{"compound": "Ge2 Si6 Ta1 Ti3", "space_group": "#21", "system": "neutral germanium vacancy (VGe), supercell of 24 atoms", "method": "DFT-PBEsol", "density of electronic states g(E) within roughly 0.4 eV on either side of the Fermi level [states/eV per atom]": 0.443}
{"compound": "Nb6 S8 Sn1", "space_group": "#147", "method": "TM", "density of electronic states g(E) within roughly 0.4 eV on either side of the Fermi level [states/eV per atom]": 0.321}
{"compound": "Ge2 Hf2 Ti1", "space_group": "#127", "method": "HISS", "calculated band gap [eV]": 0.00}
{"compound": "Ba1 Br2 Cd2 Sb2 Sr1", "space_group": "#10", "method": "r²SCAN0", "remark": "doubtful: it includes the strain energy of another functional's geometry", "ΔE_mix vs. R-3m SrCdSbBr and R-3m BaCdSbBr [meV per atom]": -0.357}